DFT results

| Formula | Space group | Case | Functional | Remark | Surface energy [J/m2] |
|---|---|---|---|---|---|
| Pb$_{2}$PF(11-20) surface | R-3m, #166 | 4.2 Å thick | PET-MAD-S 1.6 (machine-learned potential) | - | 0.3 |
| Rh2O3(II)-type indium sesquioxide(0 1 0) surface | - | 11.1 Å thick | PBEsol | - | 1.4 |
| SnGe2Se2Te | P3m1 | (11-20) surface, 6.2 Å film | optB88-vdW | doubtful: it includes the strain energy of another functional's geometry | 0.5 |
| orthorhombic antiperovskite Ca$_{3}$NAs(0 0 1) surface | - | 10.0 Å thick | PBEsol+D3 | doubtful: it includes the strain energy of another functional's geometry | 1.2 |
| Co$_{2}$Ni$_{2}$Cu(10-11) surface | R-3m, #166 | 4.2 Å thick | r2SCAN+rVV10 | doubtful: it includes the strain energy of another functional's geometry | 2.7 |
| ScTaPt$_{2}$(0 1 0) surface | Amm2, #38 | 5.8 Å thick | PBEsol | - | 1.9 |
| beta-mercuric sulfide(1 1 0) surface | F-43m, #216 | 10.4 Å thick | WC | doubtful: it includes the strain energy of another functional's geometry | 0.4 |
| MgCdSSe(11-20) surface | P3m1, #156 | 8.3 Å thick | PET-OMat-S (machine-learned potential) | - | 0.3 |
| hafnium dioxide(1 0 0) surface | Pca2$_{1}$, #29 | 10.4 Å thick | LDA | doubtful: it includes the strain energy of another functional's geometry | 1.9 |
| Mg$_{3}$ZnIn$_{2}$(0 1 0) surface | P-62m, #189 | 9.9 Å thick | PET-MAD-S 1.6 (machine-learned potential) | - | 0.6 |
| CuPt-ordered In$_{2}$PAs(11-20) surface | R3m, #160 | 6.3 Å thick | PBE | doubtful: it includes the strain energy of another functional's geometry | 0.5 |
| MnP-type iridium monosilicide(0 0 1) surface | - | 12.5 Å thick | PET-OMat-S (machine-learned potential) | - | 1.9 |
| HfTiGe$_{2}$Si$_{2}$(1 1 0) surface | F222, #22 | 8.7 Å thick | r2SCAN+SOC | doubtful: it includes the strain energy of another functional's geometry | 1.9 |
| HfTiGe2 | Amm2 | (010) surface, 5.7 Å film | PBEsol | - | 1.8 |
| tetragonal perovskite strontium hafnium oxide(1 0 0) surface | - | 8.7 Å thick | PET-OMAD-S (machine-learned potential) | - | 1.3 |
| MoRu$_{3}$(0001) surface | P6$_{3}$/mmc, #194 | 6.4 Å thick | LDA | - | 3.0 |
| InGaPSb(11-20) surface | P3m1, #156 | 6.3 Å thick | PBE | doubtful: it includes the strain energy of another functional's geometry | 0.2 |
| Nb$_{2}$Se$_{3}$(0 1 0) surface | P2$_{1}$/m, #11 | 3.4 Å thick | PET-OMat-S (machine-learned potential) | - | 0.6 |
| ZrNiSi$_{2}$(1 0 0) surface | Pmn2$_{1}$, #31 | 5.8 Å thick | PBE | - | 1.4 |
| ZrGe$_{2}$SiO$_{8}$(1 0 0) surface | Cmmm, #65 | 9.3 Å thick | PBEsol | - | 1.0 |
| TaW(0 1 0) surface | Cmme, #67 | 11.5 Å thick | PBEsol | - | 3.1 |
| W3Ge2Si4 | C2/m | (001) surface, 13.5 Å film | rSCAN | doubtful: it includes the strain energy of another functional's geometry | 2.8 |
| FeNiB$_{2}$(0 1 0) surface | Pmn2$_{1}$, #31 | 5.2 Å thick | PBEsol | doubtful: it includes the strain energy of another functional's geometry | 2.8 |
| Pt2Ga3 | P-3m1 | (0001) surface, 20.9 Å film | MACE-MPA-0 (machine-learned potential) | - | 0.9 |